Calculated properties

r2SCAN run on Mn at the Σ5 (310)[001] symmetric tilt grain boundary of Ir (fcc), on Ir sites, solute coverage 1.07 atoms/nm² finished: shortest manganese-iridium distance = 2.73 Å, Bader charge of the Mn solute = 1.07 e, solute-induced expansion normal to the boundary (relative to the clean boundary) = 0.00 Å, magnetic moment at the Mn solute site = 3.95 μB